First-principles data

r2SCAN+rVV10 run on clean (0001) surface of ruthenium, reaction Ru(chd)(CO)3 → C9H7O3Ru* + H* (by C-H scission; Ru(chd)(CO)3 = tricarbonyl(1,3-cyclohexadiene)ruthenium) at a full inhibitor layer of ethanol (bound by EtOH → C2H5O* + ½ H2; 5.7 per nm²), less one molecule per cell,, surface cell area 1.57 nm² (remark: not checked against measurements; the inhibitors move aside, over an unknown barrier) finished: adsorbed-product state energy with respect to the isolated reactants = -0.91 eV
r2SCAN+rVV10//rev-vdW-DF2 run on *SiCl₃ → *SiCl₂ + *Cl over Mo(110) (remark: not checked against measurements) finished: reaction energy at infinite separation of the adsorbed species = -1.00 eV
optB88-vdW//r2SCAN+rVV10 run on amorphous SiO₂ with 4.1×10¹⁴ OH/cm², reaction Mo(cht)(CO)3 → Mo(cht)(CO)2* + CO (Mo(cht)(CO)3 = tricarbonyl(cycloheptatriene)molybdenum) at a full inhibitor layer of acetic acid (bound by AcOH + OH* → C2H3O2* + H2O; 3.4 per nm²), surface cell area 1.45 nm² (remark: not checked against measurements; a spectator ligand has slipped on or left its metal; one patch of a glass that a learned potential made; the separated products may be too high; the slab has a lower form) finished: reaction energy to the fully separated products, referenced to the separated reactants = 1.48 eV